DFT results

Calculations on tricarbonyl(1,3-cyclohexadiene)ruthenium adsorbed on amorphous HfO2 with 6.7 OH per nm² (undissociated, 0.84 molecules/nm²) with HSE06-D3//r2SCAN+rVV10 (remark: not checked against measurements; one small patch, and a learned potential made the glass) yield an adsorption energy (negative if bound) of -1.26 eV.
Calculations on SiF2 on Si/Ti-terminated Ti5Si3(0001) with rev-vdW-DF2 (remark: the program warned about an electronic state) yield a zero-point energy change on adsorption of 0.04 eV, a net Bader charge on the adsorbate of -0.96 e, a work function change on adsorption (one adsorbate per 1.44 nm²) of 0.18 eV and a highest harmonic wavenumber of the adsorbate of 593 cm-1.
Calculations on a free-standing (100) film of 3 cation layers cut from cubic (fluorite, Fm-3m) CeO2 (bare) with r2SCAN+rVV10 (remark: not checked against measurements) yield a mean cation Bader charge in cation layer 1 (counted from the surface, mean of both faces) of 2.33 e and a mean cation Bader charge in cation layer 2 (counted from the surface, mean of both faces) of 2.38 e.
Calculations on the gas-phase dissociative electron attachment e⁻ + AsMe2(iPr) → AsMe(iPr) + CH3⁻ with CCSD(T)//ωB97X-D3(BJ) (remark: not checked against measurements) yield a thermochemical threshold energy at 0 K of 2.73 eV.
With r2SCAN molecular dynamics, we obtain for the recoil ejection of OH from the surface of 4H-SiC(0001), with one OH on each top Si atom (OH with 1 O-Si bond to the surface given a translational kick straight out along the normal, its O starting 0.41 Å under the highest atom, in a 0.98 nm² cell at 0 K) (remark: not checked against measurements; the threshold for a recoil of one of its atoms alone could be quite different) a threshold recoil energy of 6.60 eV and a ratio of the threshold recoil energy to the frozen-atom removal energy of 1.14.
Calculations on an O atom (neighbours Ga at 1.99 Å (which has 5 O), In at 2.08 Å (5 O), In at 2.13 Å (5 O), In at 2.63 Å (6 O); 2.96 Å from the defect) at an O vacancy (charge +1; the missing O was bonded to 1 In, 1 Ga and 1 Zn; nearest metals In at 2.2 Å, Ga at 2.5 Å, Zn at 2.6 Å, Zn at 2.7 Å and In at 3.4 Å) in amorphous In-Ga-Zn oxide (In:Ga:Zn = 3:2:1) with LAK on r2SCAN geometries (remark: not checked against measurements; a learned potential made the glass; it may ionize in a larger cell; this form is never the stable one in HSE06) yield an isotropic ¹⁷O hyperfine coupling of -62.3 MHz, a principal ¹⁷O hyperfine value (smallest in size) of -57.0 MHz, a principal ¹⁷O hyperfine value (middle in size) of -57.4 MHz and a principal ¹⁷O hyperfine value (largest in size) of -72.3 MHz.
Calculations on an O atom (bonded to 2 In, 1 Ga and 1 Zn; 3.17 Å from the defect) at interstitial H (charge +1; as a hydroxyl; nearest metals Zn at 2.4 Å, In at 2.7 Å, Zn at 2.9 Å, Ga at 3.0 Å and Zn at 3.0 Å) in amorphous InGaZnO4 (cooled at 3 K/ps) with r2SCAN (remark: not checked against measurements; a learned potential made the glass; includes a lasting rearrangement of the glass; without the cell's charged background, about 0.2 eV higher per unit of positive charge; with the core hole its sign may differ) yield an initial-state O 1s binding-energy shift (relative to its element's mean in the defect-free film) of -0.14 eV and an initial-state O 1s binding-energy shift (relative to the same atom without the defect) of 0.03 eV.
With transition-state theory on optB88-vdW//r2SCAN+rVV10, we obtain for HfCl4 adsorbed on a full inhibitor layer of 1-hexyne (bound by BuCCH → C6H9* + ½ H2; 6.3 per nm²), less one molecule per cell, on pristine Ru(0001) (surface cell area 1.57 nm²) (remark: not checked against measurements; with estimated vibrations) a log10 of the rate constant of molecular desorption in s⁻¹ (150 °C) of 11.9 and a log10 of the rate constant of molecular desorption in s⁻¹ (250 °C) of 12.8.
With DD-PBE0 on HSE06 geometries, we obtain for a Co substitutional on Ga (Co_Ga) in β-gallium(III) oxide (charge -1, spin 3/2, on the Ga site with 6 O at a mean 2.00 Å, about Cs symmetry, nucleus: O with 2 Ga at 1.80 to 1.89 Å and 1 Co at 2.05 Å, 2.05 Å from the atom with the most spin, mean of 2 alike) (remark: the sign means little, as η is near 1) a quadrupole coupling eQVzz/h of ¹⁷O of -4.41 MHz.
Calculations on an In atom (bonded to 5 O; 3.97 Å from the defect) at an O vacancy (charge +2; the missing O was bonded to 3 In and 1 Ga; nearest metals Ga at 2.1 Å, In at 2.2 Å, In at 2.6 Å, In at 2.6 Å and Ga at 3.3 Å) in amorphous ternary oxide containing indium and gallium in a mole ratio of 2 to 1 with LAK on r2SCAN geometries (remark: such values missed their lab check, which had only other elements; a learned potential made the glass) yield a quadrupole coupling C_Q of ¹¹⁵In of 147 MHz.
Calculations on SrCu2Sb2 in #129 (structure optimized with r2SCAN) with r2SCAN + Boltzmann transport with a constant mean free path (remark: not checked against measurements) yield a transverse orbital magnetoresistance Δρ/ρ (averaged over three axes, with field times mean free path at 100 T nm) of 3.9 %, a transverse orbital magnetoresistance Δρ/ρ (averaged over three axes, with field times mean free path at 1000 T nm) of 130 %, a longitudinal orbital magnetoresistance Δρ/ρ (averaged over three axes, with field times mean free path at 100 T nm) of 0.56 % and a longitudinal orbital magnetoresistance Δρ/ρ (averaged over three axes, with field times mean free path at 1000 T nm) of 8.4 %.
Calculations on the bcc Mo(110) / 4 atomic planes of bcc Ta(110) / fcc Cu(111) junction (lowest layer named first, shared in-plane supercell holding 7:7:9 surface cells, peak strain 3.9%, angle between close-packed rows across the lower interface 0°, across the upper 6°) with PBEsol (remark: the same calculation in r2SCAN missed its lab check; an idealized interface) yield a work of adhesion (between the lower Mo and the Ta) of 6.08 J/m² and a work of adhesion (between the Ta and the upper Cu) of 3.77 J/m².
With r2SCAN ΔSCF on r2SCAN+rVV10 geometries, we obtain for an N atom (in C9H24HfN3; bonded to 2 C and Hf) of the adsorbed product of the step Hf(NEtMe)4 → Hf(NEtMe)3* + NEtMe* on bare wurtzite ZnO(10-10) (coverage 0.75 per nm²) (remark: its lab check passed, but had no case like this; the product may have lower forms) a core-level N 1s binding energy (from the vacuum level of the adsorbate-free surface, calibrated to one measured line) of 402.82 eV.
Calculations on dissociative electron attachment to gas-phase WOCl4(OH2) yielding Cl⁻ and WOCl3(OH2) with PBE0-D3(BJ)//ωB97X-D3(BJ) (remark: not checked against measurements) yield a thermochemical threshold energy at 0 K of -0.90 eV.
With CCSD(T)//ωB97X-D3(BJ), we obtain for gaseous Nb(OEt) (name: ethoxoniobium) (remark: not checked against measurements) a vertical ionization energy of 6.48 eV, an adiabatic ionization energy of 5.94 eV, a vertical electron affinity of 0.79 eV, an adiabatic electron affinity of 0.84 eV and an anion vertical detachment energy of 0.86 eV.
Calculations on vanadium substituting for W next to a vacancy of Se in an isolated, free-standing 2H-WSe2 monolayer with r2SCAN+rVV10 (remark: a lower bound, as the guest's own compounds aren't counted; not checked against measurements) yield a formation energy when neutral (W-rich, with V from bcc V) of 1.77 eV and a formation energy when neutral (Se-rich, with V from bcc V) of 0.95 eV.
Calculations on a polycrystalline bcc Mo interconnect line with a 0.5 nm nonconducting liner (trench aspect ratio (depth:width) of 2, 295 K, walls fully diffuse, grain size = linewidth) with PBEsol + a Boltzmann-Landauer line model (remark: not checked against measurements; some of the line model's inputs missed their lab checks; the grain boundaries' resistance may not be converged) yield a resistance per length (8 nm wide trench) of 2210 Ω/μm, a resistance per length (10 nm wide trench) of 1130 Ω/μm, a resistance per length (15 nm wide trench) of 353 Ω/μm, a resistance per length (20 nm wide trench) of 161 Ω/μm and a resistance per length (50 nm wide trench) of 16.0 Ω/μm.
Calculations on the Cu-Al pair (Cu_i–Al_Si) in low quartz (silica) (defect charge 0, C1 point symmetry) with r2SCAN yield a mean distance from Al to 2 O neighbours (for the defect's Al) of 1.704 Å and a net spin moment of 0 μB.
Calculations on an N dangling bond (backed by three Ga) with O in place of the N near the interface of Al2O3 on Al0.25Ga0.75N(0001) (interface 2 (Al2O3 on N-polar Al0.25Ga0.75N(000-1)), 1.2 Å into the Al0.25Ga0.75N) with HISS (remark: one site in one model; shallow levels aren't counted) yield a stable charge across the gap of Al0.25Ga0.75N of 0.00 e.
With r2SCAN+rVV10, we obtain for the (110) surface of polar orthorhombic (Pca21) Hf0.5Zr0.5O2 (polar axis c, with water at a chemical potential of -1.5 eV from a free molecule's energy at 0 K, lowest termination found) (remark: this method missed its lab check) a surface energy of 1.52 J/m².
Calculations on a surface N atom (bonded to 2 H and Si, and to Ru of the adsorbate; donating an H bond to N; 0.1 Å above the adsorbate-free surface's top heavy atom) beside the adsorbed product of the step Ru(chd)(CO)3 → Ru(chd)(CO)2* + CO (chd = 1,3-cyclohexadiene) on β-Si3N4(0001) with 6.0 NH2 and 6.0 NH per nm² (coverage 0.67 per nm²) with r2SCAN+rVV10 (remark: the product may have lower forms) yield a bond length N-H of 1.02 Å, a bond length N-Si of 1.78 Å, a bond length N-Ru (to the adsorbate) of 2.24 Å and a hydrogen-bond length from H to its acceptor (donated to N) of 2.15 Å.
With RPBE on rescaled rev-vdW-DF2 geometries, we obtain for S(ads) on the (Al,Ir)-terminated (110) face of IrAl (sulfur coverage of 2.0 nm⁻², most stable position) (remark: the same calculation in rev-vdW-DF2 missed its lab check on pure metals) an adsorption energy (S taken from gaseous H2S minus H2, negative if exothermic) of -1.13 eV.
With r2SCAN-D4//ωB97X-D3(BJ), we obtain for the gas-phase dissociative ionization e⁻ + SiHClI2 → SiHI2 + Cl⁺ + 2 e⁻ (remark: not checked against measurements) a thermochemical threshold energy at 0 K of 17.36 eV.
Calculations on aniline adsorbed on TiN(111) terminated by a full O overlayer where the next N plane would sit, with one H per three O (surface cell area 0.93 nm²) with optB88-vdW//r2SCAN+rVV10 (remark: not checked against measurements) yield a molecular adsorption energy (negative if bound) of -1.03 eV.
With B2GP-PLYP-D3(BJ)//ωB97X-D3(BJ), we obtain for the gas-phase dissociative ionization e⁻ + Ta(NtBu)(OH)3 → Ta(NtBu)(OH)2 + OH⁺ + 2 e⁻ (remark: not checked against measurements) a thermochemical threshold energy at 0 K of 18.39 eV.
Calculations on PtSi growth on Si-terminated PtSi(011) (unit cell with b < a < c) by thermal ALD with Pt(CH3)2(CO)2 dosed first and SiH2I2 second (doses: 10 Pa for 2 s then 100 Pa for 10 s, with 5 s purges) with a mean-field microkinetic model on optB88-vdW//rev-vdW-DF2 (worse than guessing on published processes) (remark: this model missed its lab check; growth from the precursor alone may be false; the model has no sink for the precursor's carbon, so any that stays limits growth; saturation is unsure, as dense layers rebuild the surface; no growth of PtSi, with solid C favoured; that may be false, as this functional puts deposition too far uphill; not yet steady) yield a net Pt growth per cycle (200 °C) of 0.012 atoms/nm² and a net Si growth per cycle (200 °C) of 0.012 atoms/nm².
With r2SCAN, we obtain for interstitial H in amorphous In2O3 (charge -1, with H bonded to In at 1.90 Å, In at 1.96 Å, and 2.46 Å from the nearest O) (remark: a learned potential made the glass; this method's wavenumbers just missed their lab check) a highest harmonic wavenumber of H of 1290 cm-1 and a Bader charge of H of -0.42 e.
Calculations on a wurtzite GaN (10-10) slab model (space group P63mc, 6 cation layers, no substrate) (under +2% biaxial strain, clean surfaces) with PBEsol on r2SCAN+rVV10 geometries (remark: not checked against measurements) yield a surface energy (mean of both faces, relative to the equally strained crystal) of 1.6 J/m2, an energy relative to the bulk wurtzite (P63mc) phase without strain of 314.8 meV per cation, an energy of the equally strained crystal that it was cut from relative to the bulk wurtzite (P63mc) phase without strain of 22.9 meV per cation and a magnitude of the difference between its faces' vacuum levels of 0.01 eV.
Calculations on an O atom (bonded to 1 In and 3 Zn at 1.92 to 2.22 Å) in a-In–Ga–Zn–O with cation ratio In:Ga:Zn = 3:1:1 (undefected host, quenched structure no. 2) with LAK on r2SCAN geometries (remark: such values missed their lab check; a learned potential made the glass) yield a quadrupole coupling C_Q of ¹⁷O of 1.39 MHz.
Calculations on the gas-phase ion-pair formation e⁻ + LaCl2(NMe2) → LaCl2⁺ + NMe2⁻ + e⁻ with PBE0-D3(BJ)//ωB97X-D3(BJ) (remark: not checked against measurements) yield a thermochemical threshold energy at 0 K of 9.14 eV.
Calculations on the yttrium–hafnium neutral-atom pair in isolation (lowest unrestricted SCF solution located) with scalar-relativistic r2SCAN yield an expectation value of S² (1.4 Å apart) of 3.76, an expectation value of S² (1.5 Å apart) of 3.77, an expectation value of S² (1.6 Å apart) of 3.78, an expectation value of S² (1.8 Å apart) of 0.77, an expectation value of S² (2 Å apart) of 0.77 and an expectation value of S² (2.2 Å apart) of 0.77.
With ωB97M-V//ωB97X-D3(BJ), we obtain for the gas-phase dissociation Ru(PhEt)(dmbd)⁻ → Ru(dmbd)⁻ + PhEt (PhEt: ethylbenzene, dmbd: 2,3-dimethylbutadiene) (remark: not checked against measurements; the ion is at best metastable) a dissociation energy at 0 K of 2.23 eV.